Calculations on the reaction Hf(NO3)4 → Hf(NO3)3* + NO3* on OH-terminated a-MoO$_3$ (4.1 OH/nm²) as a model for molybdenum native oxide (1.46 nm² cell, gas at 10 Pa) with transition-state theory on r²SCAN+rVV10 (remark: this method missed its lab check on sticking probabilities; a higher saddle may lie on the way; an unconfirmed saddle; an upper limit; one patch of a glass that a learned potential made; with estimated vibrations) yield a log10 of the prefactor of the reaction from the adsorbed state in s⁻¹ (250 °C) of 14.1 and a log10 of the rate constant of the reaction from the adsorbed state in s⁻¹ (250 °C) of 0.5. Calculations on H atom elimination from IrH$_2$Cl upon gas-phase electron capture to leave the IrHCl⁻ anion with ωB97M-V//ωB97X-D3(BJ) (remark: not checked against measurements; includes a large, rough spin-orbit shift) yield a thermochemical threshold energy at 0 K of 0.31 eV. With PBE0-D3(BJ)//ωB97X-D3(BJ), we obtain for the gas-phase dissociative ionization e⁻ + SiOCl → SiO⁺ + Cl + 2 e⁻ (remark: not checked against measurements) a thermochemical threshold energy at 0 K of 13.48 eV. With optB88-vdW//rev-vdW-DF2, we obtain for the loss of one I atom from adsorbed CH$_3$I to the Co/Si-terminated CoSi(100) surface, leaving CH$_3$* and I* (remark: not checked against measurements) a reaction energy (each species adsorbed separately) of -1.02 eV. With r²SCAN ΔSCF on r²SCAN+rVV10 geometries, we obtain for a surface Ir atom (bonded to O and 9 Ir, and to C of the adsorbate; 1.2 Å below the adsorbate-free surface's top heavy atom; one of 2 alike) beside reacted Mo(CO)6 (split into C5MoO5 (on Ir and O) and CO (on Ir)) on (111) surface of iridium with 25% of its fcc hollows occupied by oxygen in a 2×2 superstructure (coverage 0.98 per nm²) (remark: its lab check passed, but had no case like this; other products may be lower) a core-level Ir 4f7/2 binding energy (from the Fermi level, calibrated to one measured line) of 60.74 eV, a core-level Ir 4f7/2 binding-energy shift (relative to the substrate's own line) of -0.07 eV, an initial-state part of the Ir 4f7/2 shift (relative to the substrate's own line) of -0.16 eV and a final-state (screening) part of the Ir 4f7/2 shift (relative to the substrate's own line) of 0.09 eV. With transition-state theory on rev-vdW-DF2//r²SCAN+rVV10, we obtain for the reaction [C4H9S]* + HfCp(NMe2)3 → NMe2* + [C4H9S]Hf(C5H5)(NMe2)2 (HfCp(NMe2)3 = (cyclopentadienyl)tris(dimethylamido)hafnium) at a full inhibitor layer of butanethiol (bound by BuSH → C4H9S* + ½ H2; 5.7 per nm²) on pristine Ru(0001) (1.57 nm² cell, gas at 10 Pa) (remark: not checked against measurements; a structure isn't fully relaxed; a surface atom is drawn up, over an unknown barrier; an inhibitor lifts off the surface, over an unknown barrier; from a constrained structure, not a true saddle; the final products' energy is unknown; with estimated vibrations) a log10 of the net rate per site in s⁻¹, ignoring competing reactions (150 °C) of -77.2, a log10 of the net rate per site in s⁻¹, ignoring competing reactions (250 °C) of -63.8 and a log10 of the net rate per site in s⁻¹, ignoring competing reactions (350 °C) of -54.7. With RPBE, we obtain for diffusion of Pd along the Σ9 (221)[1$\bar{1}$0] symmetric tilt grain boundary of fcc Au (remark: the same calculation in r2SCAN missed its lab check) a segregation energy from its most stable site in bulk Au (negative if bound) of 0.03 eV. With r²SCAN+rVV10, we obtain for the reaction Mo(cht)(CO)3 → Mo(cht)(CO)2* + CO* (Mo(cht)(CO)3 = tricarbonyl(cycloheptatriene)molybdenum) at a full inhibitor layer of bis(dimethylamino)dimethylsilane (bound by SiMe2(NMe2)2 → SiC6H17N2* + ½ H2; 2.0 per nm²) on pristine Mo(110) (1.54 nm² cell) (remark: not checked against measurements; the inhibitors move aside, over an unknown barrier) a reaction energy (from the separated reactants to the adsorbed products) of -3.32 eV. With r²SCAN with a full core hole, we obtain for an O atom (neighbours Ga at 1.85 Å (which has 5 O), In at 2.07 Å (6 O), In at 2.17 Å (6 O)) in amorphous In-Ga-Zn oxide (In:Ga:Zn = 4:1:1) (defect-free, quenched sample 4, 1 eV broadening, energy scale calibrated to ZnO's measured peak) (remark: such values missed their lab check; a learned potential made the glass) an onset of the O K-edge absorption (where the cross-section reaches 0.25 Mb) of 532.30 eV, a centroid of the O K-edge absorption (over 528 to 548 eV) of 538.47 eV, a peak energy of the O K-edge absorption (1st of 2 peaks) of 534.0 eV and a peak energy of the O K-edge absorption (2nd of 2 peaks) of 538.7 eV. Calculations on tetrakis(dimethylamido)hafnium adsorbed on a full inhibitor layer of butylphosphonic acid (bound by BuPO3H2 → PC4H10O3* + ½ H2; 5.4 per nm²), less one molecule per cell, on bare Cu(111) (1.48 nm² cell, gas at 10 Pa) with transition-state theory on r²SCAN+rVV10 (remark: not checked against measurements; the reference layer relaxed to a lower form; with estimated vibrations) yield a log10 of the equilibrium fractional coverage by the intact molecule, ignoring reactions (250 °C) of -10.8. Calculations on the oxidation by CH3COOOH in aqueous solution of the Ge–Si bond in SiGe under native oxide (modeled as a Ge(OSiH$_3$)$_3$-SiH$_3$ cluster) (3 further explicit waters, etchant at 1 mol/L, multistep oxidation) with PBE0-D3(BJ)/SMD//B3LYP-D4 (remark: this method missed its lab check; no saddle was found, so a constrained structure stands in for it) yield a Gibbs energy of the first transition state relative to the separated reactants (Si-O forms, 25 °C) of 36.4 kJ/mol. With r²SCAN (VASP), we obtain for Cd on Al's site at the intrinsic stacking fault on (111) in AlP (space group F-43m) (charge -1, relative to its site in the bulk on the polar fault's lower-energy side) (remark: not checked against measurements; uncertain by about 0.005 eV from the potential step across the fault) a site energy (0.4 Å from the fault's middle towards the cation face, in hexagonal stacking) of -0.001 eV, a site energy (2.8 Å from the fault's middle towards the anion face, in hexagonal stacking) of -0.020 eV, a site energy (3.6 Å from the fault's middle towards the cation face, in cubic stacking) of 0.055 eV, a site energy (5.9 Å from the fault's middle towards the anion face, in cubic stacking) of -0.001 eV and a site energy (9.9 Å from the fault's middle towards the cation face, in cubic stacking) of 0.068 eV. With rev-vdW-DF2, we obtain for the band of the O-H stretch of OH bonded to two Al (the higher in wavenumber of 2 such; 2 modes per cell) at the reacting site before the step O-H* + Hf(MeCp)2Me(OMe) → O-Hf(MeCp)2(OMe)* + CH4 on hydroxylated α-Al$_2$O$_3$(0001) surface with 15.3 bridging OH groups per nm² (1.4 nm² cell) a mean length of the stretching bonds of 0.968 Å. Calculations on interstitial O in amorphous InGaZnO4 (at a site where it rests at charge 0 as a peroxide ion, with O bonded to Ga at 1.88 Å, Zn at 2.07 Å, and O bonded to Zn at 2.00 Å, Zn at 2.22 Å, Fermi level at the conduction band minimum, against ½O2) with HSE06 (remark: a learned potential made the glass; not checked against measurements, and a related check on crystals missed; a single hole may be bound too weakly; one site in one model) yield a formation energy (charge -1) of 0.56 eV. Calculations on the reaction [CH3O3S]* + Mo(CO)6 → [CH3O3S]Mo(CO)5* + CO at a full inhibitor layer of methanesulfonic acid (bound by MeSO3H + NH2* → CH3SO3* + NH3; 3.4 per nm²) on amorphous Si$_3$N$_4$ with 4.3 NH$_2$ and 4.3 NH per 100 Å² of surface (1.16 nm² cell, gas at 10 Pa) with transition-state theory on ωB97M-V//r²SCAN+rVV10 (remark: not checked against measurements; its edge-sharing tetrahedra may be unusually reactive; one patch of a glass that a learned potential made; the slab has a lower form; with estimated vibrations) yield a log10 of the net rate per site in s⁻¹, ignoring competing reactions (150 °C) of -7.2, a log10 of the net rate per site in s⁻¹, ignoring competing reactions (250 °C) of -5.8 and a log10 of the net rate per site in s⁻¹, ignoring competing reactions (350 °C) of -4.8. Calculations on AlCpCl adsorbed on Al/Co-terminated CoAl(110) with rev-vdW-DF2 (remark: this method missed its lab check) yield a formation energy (against Al(s), CH4(g), HCl(g) and H2(g)) of 1.84 eV. Calculations on migration of the P$_{\mathrm{N}}$–V$_{\mathrm{N}}$ pair in gallium(III) nitride (path: the lowest for long-range travel, charge +1) with DD-r²SCAN (remark: not checked against measurements) yield a migration barrier of 4.68 eV. With PBE0-D3(BJ)//ωB97X-D3(BJ), we obtain for the gas-phase dissociative ionization e⁻ + GeCl2(NMe2) → GeCl(NMe2) + Cl⁺ + 2 e⁻ (remark: not checked against measurements) a thermochemical threshold energy at 0 K of 15.07 eV. Calculations on wurtzite AlN doped with 33.3% Nd on the cation sites (stress-free, one quasi-random Al32Nd16N48 cell, single domain) with PBEsol (remark: not checked against measurements) yield a piezoelectric constant e33 of 1.63 C/m², a piezoelectric constant e31 of -0.84 C/m², a piezoelectric constant e15 of -0.62 C/m² and a piezoelectric constant e31,f of a clamped film of -1.63 C/m². Calculations on a C–Ta defect pair (C$_{\mathrm{O}}$–Ta$_{\mathrm{Hf}}$) in ordered Hf$_{0.5}$Zr$_{0.5}$O$_2$ (space group #7) (polar orthorhombic phase, Hf and Zr in alternate (001) planes, charge -1, at a 4-fold site of O, C1 symmetry, local vibrational mode: the only one, mainly a stretch of Ta-C) with RPBE at r²SCAN's lattice (remark: its lab check passed, but had no case like this) yield a harmonic wavenumber of 908 cm-1. With rev-vdW-DF2//r²SCAN+rVV10, we obtain for the reaction Ge (adatom) + Al (top layer) → Ge (top layer) + Al (adatom) (an adatom's exchange into the top layer) on bare AlN(10$\bar{1}$0) (1.23 nm² cell) (remark: not checked against measurements) an activation barrier of 2.28 eV and a reverse barrier of 1.11 eV. With HISS, we obtain for Si on N's site in wurtzite AlN (space group P63mc) (net spin 1 μB at charge +4 and 2 μB at charge +3) (remark: it has rearranged away from the named sites; one charge is never the lowest (negative U); an unsure charge correction) a mass-weighted displacement ΔQ between the charge states (+4/+3) of 4.71 amu^½ Å and a largest displacement of an atom between the charge states (+4/+3) of 0.73 Å. Calculations on the gas-phase reaction AlCl → Al + Cl with CCSD(T)//PBE0-D3(BJ) (remark: not checked against measurements) yield a bond dissociation enthalpy at 298 K of 496.8 kJ/mol. With r²SCAN, we obtain for Cu interstitial in a-Ru$_{50}$Ta$_{50}$ (relaxed from the largest voids, mean over sites) (remark: this method missed its lab check; a learned potential made the glass; single hops understate the barrier to diffusion) a barrier of the easiest single hop of 1.16 eV.